r2SCAN+rVV10 predicts that an N atom (bonded to 2 C and Zr, and to Al of the surface; one of 2 alike) of intact adsorbed Zr(NMe2)4 on bare NiAl(110) surface (coverage 1.08 per nm²) has a bond length d(N-C) of 1.47 Å, a bond length d(N-Zr) of 2.37 Å, a N–Al bond length to the surface of 1.98 Å and a height above the topmost non-hydrogen atom of the adsorbate-free surface of 2.4 Å.
LC-ωPBE-D3(BJ)/SMD//B3LYP-D4 with no outer waters predicts that the reaction [Pb(H2O)6]²⁺ + H2PO4⁻ ⇌ [Pb(H2PO4)(H2O)4]⁺ + 2 H2O in aqueous solution (ligand, in any protonation state: phosphate) (remark: the same calculation in ωB97M-V/SMD missed its lab check; the method's mean absolute error on like measurements is 8.8 log units) has a log10 of the association constant at 25 °C of 6.3.
DD-PBE0 on HSE06 geometries predicts that the (V_O–V_O) defect complex in monoclinic zirconia (charge -1, spin 1/2, on the O site with 4 Zr at a mean 2.21 Å and the O site with 4 Zr at a mean 2.21 Å, about Ci symmetry, nucleus: Zr with 7 O at 2.05 to 2.28 Å, 4.07 Å from the atom with the most spin, mean of 2 alike) (remark: hardly checked against measurements for such a metal; the orbital term is left out, and may be large; the isotropic part lacks core polarization) has a ⁹¹Zr anisotropic hyperfine coupling constant b (A∥ = a + 2b) of 0.12 MHz.
r2SCAN on HSE06 geometries gives the point defect Cu_i in sapphire (alumina) (charge +2, spin 1/2, about Ci symmetry, nucleus: O with 4 Al at 1.84 to 2.00 Å, 4.61 Å from the atom with the most spin, mean of 4 alike) (remark: in a test radical the isotropic part was over 25% off the all-electron value) a ¹⁷O A_iso of -1.38 MHz and an electron–nuclear dipolar coupling constant T for ¹⁷O (A∥ = A_iso + 2T) of -0.75 MHz.
ωB97X-D3(BJ) predicts that gaseous Mo(EtCp)(NO) (name: (ethylcyclopentadienyl)(nitrosyl)molybdenum) (remark: a ground state's spin is unsure) has a stockholder (Hirshfeld) charge on Mo of 0.45 e, a total Hirshfeld charge of the C2H5C5H4 fragment of -0.07 e, a Hirshfeld charge on the nitrosyl ligand of -0.38 e, a Hirshfeld spin population on the Mo atom of 2.08, a Hirshfeld spin population on the ethylcyclopentadienyl ligand of 0.24 and a Hirshfeld spin population on the nitrosyl ligand of -0.32.
harmonic transition-state theory on r2SCAN+rVV10//rev-vdW-DF2 predicts that the dissociation step *HCOOH → *HCO + *OH on the (321) facet of Mo (remark: the same calculation in rev-vdW-DF2 missed its lab check on barriers) has a base-10 logarithm of the forward reaction rate constant in s⁻¹ at 200 °C of 10.7, a base-10 logarithm of the forward reaction rate constant in s⁻¹ at 300 °C of 11.0, a base-10 logarithm of the forward reaction rate constant in s⁻¹ at 400 °C of 11.3, a log10 of the reverse rate coefficient in s⁻¹ per surface site at 300 °C, for unit coverages of the reacting species of -7.0 and a log10 of the fraction of gas-phase collisions with the surface that lead to reaction at 300 °C of 0.0.
HSE gives a-InGaZnO (In:Ga:Zn = 4:2:3) with one O atom replaced by N (at an O site originally bonded to Ga at 1.88 Å, Zn at 2.05 Å, Zn at 2.06 Å, In at 2.41 Å) (remark: a learned potential made the glass; not checked against measurements, and a related check on crystals missed; one site in one model) a (+1/-1) charge transition level above the VBM of 1.25 eV.
r2SCAN-D4//ωB97X-D3(BJ) gives gaseous tfac (name: the neutral radical of the trifluoroacetylacetonato ligand) (remark: not checked against measurements) a vertical ionization energy of 9.72 eV, an AIE (cation rearranges) of 8.96 eV, a vertical EA of 3.13 eV and a vertical detachment energy of the anion of 3.66 eV.
transition-state theory on r2SCAN+rVV10 predicts that the reaction HfCp(OMe)3 → Hf(C5H5)(OMe)2* + OMe* (HfCp(OMe)3 = (cyclopentadienyl)trimethoxohafnium) on Co native oxide surface model: wurtzite CoO(0001), 5.7 OH/nm², all bridging (1.40 nm² cell, gas at 10 Pa) (remark: this method missed its lab check on sticking probabilities; includes a rearrangement of the surface; other bonds change too; the saddle may be that of another motion; with estimated vibrations) has a log10 of the pre-exponential factor for the reaction from the adsorbed state in s⁻¹ at 250 °C of 13.5 and a log10 of the forward rate constant from the adsorbed state (s⁻¹) at 250 °C of 8.9.
rev-vdW-DF2 predicts that the transition state for diffusion of H into the Si-terminated C54-TiSi2(111) surface (axes a < b < c, 1.5 H atoms/nm², between its most stable site on the surface and that up to 2.15 Å deep) (remark: the clean surface is partly reconstructed) has a greatest distance moved by a host atom of 0.61 Å and a host-lattice strain energy of 0.45 eV.
TASK predicts that C40 vanadium disilicide in P6222 (remark: not checked against measurements) has a spin-summed Fermi surface area of 16.6 Å⁻², a vF (Fermi-surface average) of 3.10 ×10⁵ m/s and a N(EF) of 0.571 states/(eV atom).
rev-vdW-DF2 predicts that sulfur interstitial embedded in the layer of an unsupported 2H-WS2 monolayer (remark: the same atoms are lower as another defect; such values missed their lab check) has a (0/-1) charge transition level above the VBM of 2.19 eV, a (0/-1) charge transition level below the CBM of -0.33 eV, a position of the 0/-1 defect transition level relative to E_vac of -3.74 eV, a (-1/-2) charge transition level above the VBM of 2.20 eV, a (-1/-2) charge transition level below the CBM of -0.34 eV and a position of the -1/-2 defect transition level relative to E_vac of -3.73 eV.
ωB97M(2)//PBE0-D3(BJ) predicts that the gas-phase reaction RuI3 + NH3 → RuI2(NH2) + HI (remark: not checked against measurements; the products need a change of spin; the barrier from the reactants' complex may be much higher) has a one-step enthalpic barrier at 298 K, measured from the isolated reactants of 83.2 kJ mol⁻¹.
binary-encounter-Bethe (BEB) theory on Hartree-Fock orbitals with an ωB97M-V threshold predicts that gaseous CaI2 (name: calcium diiodide) (remark: not checked against measurements) has an electron-impact ionization rate constant (Maxwellian EEDF, Te = 2 eV) of 1.2e-15 m³/s, an electron-impact ionization rate constant (Maxwellian EEDF, Te = 3 eV) of 7.8e-15 m³/s, an electron-impact ionization rate constant (Maxwellian EEDF, Te = 5 eV) of 3.9e-14 m³/s and an electron-impact ionization rate constant (Maxwellian EEDF, Te = 10 eV) of 1.5e-13 m³/s.
r²SCAN gives F on O's site in amorphous In-Ga-Zn oxide (In:Ga:Zn = 1:1:2) (at an O site originally bonded to Ga at 1.90 Å, Zn at 2.08 Å, In at 2.09 Å, Zn at 2.25 Å) (remark: a learned potential made the glass; not checked against measurements; one site in one model; the ion has left its site, so it's more like an interstitial near a neutral vacancy; includes a lasting rearrangement of the glass) a (+1/-1) charge transition level below the CBM of -0.45 eV.
DD-r2SCAN gives the (H_i–V_Ga) defect complex in IGZO (InGaZnO4) in P2/m (with its cations ordered, net spin 1 μB at charge +1 and 0 μB at charge 0) (remark: one charge is never the lowest (negative U); such values missed their lab check) a vertical transition energy for radiative electron capture, initial charge state +1 of 0.49 eV, an optical ionization energy (vertical) for electron detrapping from charge 0 of 3.47 eV, a photon energy of vertical emission on hole capture at charge 0, if radiative of 0.61 eV and a vertical photoionisation energy for hole release from charge state +1 of 3.59 eV.